DFT results

Task: estimate the rev-vdW-DF2 result for S_Ta in ε-TaN(10-11) (N termination, site depth 3.7 Å) (remark: metastable, as a structure with a displaced host atom lies over 1 eV lower).
Answer: height of S relative to the top atomic plane of the clean surface -3.58 Å, distance of S from the ideal lattice position 0.74 Å, distance between S and the closest N atom 1.76 Å, distance between S and the closest Ta atom 2.48 Å, Bader charge of the sulfur atom 0.50 e and maximal displacement magnitude among host atoms 0.17 Å